Simulation summary

With r2SCAN, we obtain for Nb2 O8 Ti1 V1 (Cmmm, orthorhombic) a density of 5.142 g/cm³, a mean distance to the nearest neighbour of 1.984 Å, a lattice constant a of 6.581 Å, a lattice constant b of 6.679 Å, a lattice constant c of 6.063 Å and a mean distance from the Nb site to its 6 nearest neighbours of 2.004 Å.

Calculations on Al1 Pd1 Sr1 (P-62m, hexagonal) with PBEsol yield a density of 5.643 g/cm³, a mean distance to the nearest neighbour of 2.853 Å, a lattice constant a of 7.140 Å, a lattice constant c of 4.420 Å and a mean distance from the Al site to its 12 nearest neighbours of 3.095 Å.

With r2SCAN, we obtain for TaCoSi (R-3m) a density of 9.841 g/cm³, a mean distance to the nearest neighbour of 2.404 Å, a lattice constant a of 3.852 Å, a lattice constant c of 21.11 Å and a mean distance from the Ta site to its 10 nearest neighbours of 2.729 Å.

Calculations on PtPd3Ge2 (P-6m2) with r2SCAN yield a density of 12.08 g/cm³, a mean distance to the nearest neighbour of 2.590 Å, a lattice constant a of 4.271 Å, a lattice constant c of 5.736 Å and a mean distance from the Pd site to its first shell of neighbours of 2.824 Å.

Calculations on Pt1 Sn1 Zn2 (P63/mmc, hexagonal) with r2SCAN yield a density of 10.42 g/cm³, a mean distance to the nearest neighbour of 2.588 Å, a lattice constant a of 4.528 Å, a lattice constant c of 7.983 Å and a mean distance from the Sn site to its 3 nearest neighbours of 2.614 Å.

With r2SCAN, we obtain for MgHg3S2Se2 (R3m) a density of 6.529 g/cm³, a mean distance to the nearest neighbour of 2.563 Å, a lattice constant a of 4.252 Å, a lattice constant c of 41.33 Å and a mean distance from the Hg site to its 4 nearest neighbours of 2.617 Å.

With PBEsol, we obtain for Ga1 Hg2 Na1 O4 (I-42m, tetragonal) a density of 7.573 g/cm³, a mean distance to the nearest neighbour of 2.018 Å, a lattice constant a of 5.247 Å and a mean distance from the Hg site to its 4 nearest neighbours of 2.252 Å.

Calculations on Ba1 Fe1 La1 Mg2 (Imma, orthorhombic) (Imma order) with r2SCAN yield a density of 4.504 g/cm³, a mean distance to the nearest neighbour of 2.760 Å, a lattice constant a of 7.296 Å, a lattice constant b of 10.72 Å and a lattice constant c of 7.178 Å.